Computed values

orthorhombic AlPd2Sr2 (Immm) by r2SCAN → ratio of the second-greatest to the greatest of the three principal plasma energies 0.58, share of sunlight that a flat surface absorbs 37 %, transmittance of daylight through a film 10 nm thick 47 %, plasmonic quality −ε1/ε2 at 633 nm 0.86, reflectance at 633 nm 61 %, contrast of the reflectance between polarisations at 633 nm 48 points
(1 0 2)-oriented tetragonal BiSr3F4 surface (P4/mmm) by r2SCAN → surface energy 0.50 J/m2
tetragonal Al6CdSiSb8 (P-42m) by a learned potential, quasi-harmonic to first order, on a structure that the potential relaxed and DFT didn't → thermal expansion along c at 300 K by a learned potential 4.7 10⁻⁶/K
(OF2)(PF5) (P1) by r2SCANh → calculated least direct gap 5.78 eV, density 2.18 g/cm³, energy above competing phases 37 meV/atom
monoclinic VSm3O7 (C2/m), temperature: 300 by Boltzmann equation in PET-OMat, on a structure that the potential relaxed and DFT didn't → mean lattice thermal conductivity at 300 K by the Boltzmann equation in a learned potential 1.44 W/(m K), lattice thermal conductivity in its best direction at 300 K by the Boltzmann equation in a learned potential 1.73 W/(m K), lattice thermal conductivity in its worst direction at 300 K by the Boltzmann equation in a learned potential 1.17 W/(m K), ratio of the best direction's lattice thermal conductivity to the worst's at 300 K by the Boltzmann equation in a learned potential 1.48, mean lattice thermal conductivity with one isotope of each element at 300 K by the Boltzmann equation in a learned potential 1.44 W/(m K), mean width of the phonons, as a share of their frequency, at 300 K by the Boltzmann equation in a learned potential 3.19 %
(0 1 0)-oriented orthorhombic NbAlO3 surface (Pmn21) by r2SCAN → ionization energy 6.93 eV
orthorhombic LaSiP3 (Pna21) by r2SCAN → shear modulus 41 GPa, Young's modulus 101 GPa
MgNiO2 (R-3m) by r2SCAN+U → shear modulus 121 GPa, Young's modulus 300 GPa
trigonal Ga2ZnON2 (P3m1), temperature: 300, grain: 20 by Boltzmann equation in PET-MAD, on a structure that the potential relaxed and DFT didn't → mean lattice thermal conductivity in grains of 20 nm at 300 K by the Boltzmann equation in a learned potential 11.25 W/(m K)
Re3CoIr (Cmcm) by HSE06 → calculated band gap 0.00 eV
CsGe2I6 (Fm-3m) by r2SCAN → volume 43.7 Å³/atom
Sc6SiS5 (C2/m), (131) surface by r2SCAN → surface energy 0.69 J/m2
Sb3AsO6 (P21) by HSE06 → calculated band gap 4.21 eV
KNiO2 (P-1) by r2SCAN+U → density 3.63 g/cm³, energy above competing phases -8 meV/atom
Mn4B4H (Pmm2) by r2SCAN, harmonic → lowest optical phonon at Γ (negative if imaginary) by r2SCAN 182 cm⁻¹, highest phonon at Γ without the LO shift by r2SCAN 1211 cm⁻¹, lowest phonon among the waves that double the cell (negative if imaginary) by r2SCAN 105 cm⁻¹, most imaginary phonon (negative, or 0 if there is none) by r2SCAN 0 cm⁻¹, top of the phonon spectrum by r2SCAN 1247 cm⁻¹, mean phonon frequency by r2SCAN 499 cm⁻¹
cubic Nb3TaC4 (Pm-3m), spin-orbit: if heavy by Eliashberg theory (on r2SCAN's linear response, with PBEsol's spin-orbit correction) → superconducting temperature by isotropic Eliashberg theory 15.2 K, superconducting temperature by anisotropic Eliashberg theory in r2SCAN, with any correction for spin-orbit coupling 15.4 K, electron-phonon coupling λ 0.99, logarithmic mean energy of the phonons that couple in r2SCAN, with any correction for spin-orbit coupling 23.6 meV, Sommerfeld coefficient γ in r2SCAN, with any correction for spin-orbit coupling 12.71 mJ/(mol K²), London penetration depth without defects in r2SCAN, with any correction for spin-orbit coupling 36 nm